{"formula": "SnS2 (tin disulfide)", "sg": "R-3m, No. 166", "case": "substitutional Fe impurity at the Sn site (site 1 of 2), site fraction 1/12", "xc": "PET-OMat-S (machine-learned potential)", "remark": "doubtful: it includes the strain energy of another functional's geometry", "substitution energy [eV]": 0.63}
{"formula": "In2Pd5FeMg6", "sg": "P1, No. 1", "case": "close dopant pair", "xc": "r²SCAN+rVV10", "remark": "doubtful: it includes the strain energy of another functional's geometry", "E_int of the pair (< 0 for attraction) [eV]": -0.170}
{"formula": "Cd4Se3Te", "sg": "P-4m2, No. 115", "case": "substitutional Bi impurity at the Se site (site 2 of 2), site fraction 1/12", "xc": "r²SCAN", "lattice parameter a [Å]": 4.412, "lattice parameter c [Å]": 12.69, "average distance from the dopant site to its 4 nearest neighbors [Å]": 2.845, "relative change in volume per atom [%]": 1.659}
{"formula": "CoIrZr", "sg": "Imma, No. 74", "xc": "r²SCAN", "lattice parameter a [Å]": 4.912, "cell length b [Å]": 5.231, "lattice parameter c [Å]": 7.052, "ρ_calc [g/cm³]": 12.55, "avg. NN distance rNN [Å]": 2.617, "mean interatomic distance between cobalt and its 6 nearest neighbouring atoms [Å]": 2.496}
{"formula": "CoIrSr2Si2", "sg": "P-4m2, No. 115", "case": "neutral Ir-on-Si antisite, 24-atom host supercell", "xc": "r²SCAN", "average nearest-neighbor outward relaxation at the defect site [Å]": -0.048, "maximum host-atom displacement Δr_max [Å]": 0.091}
{"formula": "SrGeF6 (strontium hexafluorogermanate)", "sg": "Immm, No. 71", "xc": "HSE", "theoretical band gap Eg [eV]": 8.66}
{"formula": "TiRhCuAl", "sg": "F-43m", "xc": "MVS", "density of electronic states g(E) within roughly 0.4 eV on either side of the Fermi level [states/eV per atom]": 0.674}
{"formula": "triclinic CaGe2O5", "case": "substitutional Nb impurity at the Ca site, 25% Nb doping", "xc": "r²SCAN", "remark": "doubtful: the moment doesn't fit the electron count, so bands are partly filled on this k-mesh", "total magnetization of the cell [μB]": 2.088, "largest on-site spin moment [μB]": 1.169}
{"formula": "Rh2CoAl4", "sg": "P4/mmm", "xc": "r²SCAN", "density of electronic states g(E) within roughly 0.4 eV on either side of the Fermi level [states/eV per atom]": 0.430}
{"formula": "Ta3Ba4LiO12", "sg": "Im-3m, No. 229", "case": "neutral Ba vacancy defect, 40-atom host supercell", "xc": "HLE16", "theoretical maximum gap around the Fermi energy [eV]": 3.099, "theoretical highest occupied to lowest unoccupied eigenvalue gap [eV]": 0.000}
{"formula": "L12 scandium trialuminide", "xc": "rev-vdW-DF2", "density of electronic states g(E) within roughly 0.4 eV on either side of the Fermi level [states/eV per atom]": 0.322}
{"formula": "Pt9Fe2Sc", "sg": "P4/mmm, No. 123", "xc": "mBEEF", "remark": "not the ground state", "E_form [eV per atom]": -0.61}
{"formula": "Zn4AuPd3", "sg": "P4/mmm, No. 123", "xc": "GGA-PBEsol", "density of electronic states g(E) within roughly 0.4 eV on either side of the Fermi level [states/eV per atom]": 0.277}
{"formula": "NiCu5", "sg": "P-3m1", "case": "(11-20) surface, 7.5 Å film", "xc": "WC", "work function φ [eV]": 4.37}
{"formula": "Hg2Zn3S2Te3", "sg": "Imm2", "xc": "r²SCAN", "E_form [eV per atom]": -0.46}
{"formula": "RhFeSrAs2", "sg": "I-4m2, No. 119", "case": "neutral As-on-Fe antisite, pure-element reservoirs, 25-atom supercell", "xc": "r²SCAN", "formation energy [eV]": 1.10}
{"formula": "ZrTiSe4", "sg": "P2/m", "case": "Cl substituting for Se (next to 1 Ti and 2 Zr), 1 in 16", "xc": "rVV10", "substitution energy [eV]": -1.14}
{"formula": "PtY2Te", "case": "(11-20)-cut slab, about 10 Å thick, orientation given in the ordered crystal's axes, with iridium in place of the outermost platinum", "xc": "HSEsol+SOC", "work function φ [eV]": 3.57}
{"formula": "NiRu5", "sg": "R32, No. 155", "case": "(10-10) facet, d_slab = 4.0 Å", "xc": "GGA-PBEsol", "work function φ [eV]": 4.55}
{"formula": "AlScN2", "case": "(001)-cut slab, slab thickness ca. 8 Å, Miller indices {100} in the underlying cubic lattice, In substitution at the outermost Sc positions", "xc": "HLE17", "conduction band minimum below the vacuum level [eV]": 2.97}
{"formula": "Sc2Cu2Sn", "sg": "P4/mbm", "case": "(101) surface, 6.2 Å film", "xc": "r²SCAN", "work function φ [eV]": 3.49}
{"formula": "Pb6SSe5", "sg": "C2/m, No. 12", "xc": "HSE", "ρ_calc [g/cm³]": 8.005, "avg. NN distance rNN [Å]": 3.049, "lattice parameter a [Å]": 22.55, "cell length b [Å]": 4.337, "lattice parameter c [Å]": 7.515, "angle β between the conventional lattice vectors a and c [deg]": 109.5}
{"formula": "SC16 gallium arsenide", "case": "substitutional Cl impurity at the As site, site fraction 1/16", "xc": "PET-OMat-S+D3(BJ) (machine-learned potential)", "substitution energy [eV]": -0.28}
{"formula": "CaKBrI2", "sg": "P2_1/m, No. 11", "xc": "HSE03", "theoretical Eg^dir [eV]": 4.845}
{"formula": "ZnCuBa2", "sg": "P6_3/mmc, No. 194", "case": "(10-10) facet, d_slab = 11.5 Å", "xc": "r²SCAN", "surface formation energy [J m-2]": 0.59}
{"formula": "SnTa2O6", "sg": "C2/m, No. 12", "case": "(110) facet, d_slab = 10.6 Å", "xc": "r²SCAN", "ionization potential (IP) [eV]": 7.33}
{"formula": "NbMo2SSe5", "sg": "Cm", "xc": "rev-vdW-DF2", "density of electronic states g(E) within roughly 0.4 eV on either side of the Fermi level [states/eV per atom]": 0.394}
{"formula": "Pd4Cr", "sg": "I4/m, No. 87", "case": "(001) facet, d_slab = 7.7 Å", "xc": "r²SCAN+rVV10", "remark": "not the ground state", "work function φ [eV]": 4.85}
{"formula": "Zn4SeTe3", "sg": "Cm, No. 8", "xc": "GGA-PBEsol", "mean interatomic distance between tellurium and its 4 nearest neighbouring atoms [Å]": 2.614}
{"formula": "H2MnOCl2", "sg": "Pnma, No. 62", "case": "substitutional P impurity at the O site, 25% P doping", "xc": "r²SCAN", "remark": "doubtful: the cell's symmetry or starting geometry may have kept it from a lower structure", "relative change in volume per atom [%]": 8.701}
{"formula": "MnSeF", "sg": "P3m1, No. 156", "case": "atomically thin sheet, 1L", "xc": "rVV10", "E_form [eV per atom]": -1.15}
{"formula": "Te3SeO8", "sg": "C2", "xc": "GGA-PBEsol", "remark": "doubtful", "direction-averaged hole mass mh (harmonic mean) [m₀]": 2.125}